Computed values

Compound, Symmetry, Method, Result
tetragonal FeIrSi2Y, #119, SevenNet-l3i5 (machine-learned potential), polycrystalline shear modulus in the Voigt-Reuss-Hill approximation 64.35 GPa; VRH Young's modulus 170.0 GPa; second-order elastic constant C11 236.1 GPa; second-order elastic constant C12 116.1 GPa; second-order elastic constant C13 119.9 GPa; second-order elastic constant C33 243.1 GPa
cubic AlGaIn6O8Pt, #216, HISS+SOC, "polycrystalline shear modulus in the Voigt-Reuss-Hill approximation 68.55 GPa; VRH Young's modulus 180.0 GPa; maximum zone-centre phonon frequency ω_max of the modelled cell 665.2 cm-1; energy of mixing ΔE_mix (reference states: In6Ga2PtO8 and In6Al2PtO8, both in space group Fm-3m) -0.215 meV atom⁻¹; Poisson's ratio (Voigt–Reuss–Hill average) 0.313; polycrystalline longitudinal sound velocity 5.769 km s⁻¹"
monoclinic Mg2SSe4Zn3, #8, PET-OMat-S (machine-learned potential), polycrystalline shear modulus in the Voigt-Reuss-Hill approximation 22.69 GPa; VRH Young's modulus 59.58 GPa; Poisson's ratio (Voigt–Reuss–Hill average) 0.313; polycrystalline longitudinal sound velocity 4.524 km s⁻¹; isotropic aggregate VS 2.361 km s⁻¹; Debye characteristic temperature from elastic data 271.9 K
tetragonal MoTa7, #139, EAM (force field), polycrystalline shear modulus in the Voigt-Reuss-Hill approximation 71.86 GPa; VRH Young's modulus 192.3 GPa; second-order elastic constant C11 303.1 GPa; second-order elastic constant C12 126.6 GPa; second-order elastic constant C13 162.7 GPa; second-order elastic constant C33 272.1 GPa
Cs2BaCd2S4, C2/m, PET-OMat-S (machine-learned potential), polycrystalline shear modulus in the Voigt-Reuss-Hill approximation 10.27 GPa; VRH Young's modulus 26.12 GPa; maximum zone-centre phonon frequency ω_max of the modelled cell 271.5 cm-1; Poisson's ratio (Voigt–Reuss–Hill average) 0.272; polycrystalline longitudinal sound velocity 2.807 km s⁻¹; isotropic aggregate VS 1.571 km s⁻¹
cubic AgBiIn, #216, PET-OMAD-S (machine-learned potential), polycrystalline shear modulus in the Voigt-Reuss-Hill approximation 2.23 GPa; VRH Young's modulus 6.60 GPa; second-order elastic constant C11 62.35 GPa; second-order elastic constant C12 52.76 GPa; second-order elastic constant C44 1.26 GPa; Poisson's ratio (Voigt–Reuss–Hill average) 0.480
PbAl2SnO6, Amm2, DFT (PBEsol), polycrystalline shear modulus in the Voigt-Reuss-Hill approximation 40.71 GPa; VRH Young's modulus 111.3 GPa; maximum zone-centre phonon frequency ω_max of the modelled cell 788.4 cm-1; Poisson's ratio (Voigt–Reuss–Hill average) 0.367; polycrystalline longitudinal sound velocity 5.260 km s⁻¹; isotropic aggregate VS 2.410 km s⁻¹
monoclinic Ag3Na9O16Sb4, #3, SevenNet-0 (machine-learned potential), polycrystalline shear modulus in the Voigt-Reuss-Hill approximation 23.61 GPa; VRH Young's modulus 61.00 GPa; maximum zone-centre phonon frequency ω_max of the modelled cell 614.7 cm-1; Poisson's ratio (Voigt–Reuss–Hill average) 0.292; polycrystalline longitudinal sound velocity 4.045 km s⁻¹; isotropic aggregate VS 2.192 km s⁻¹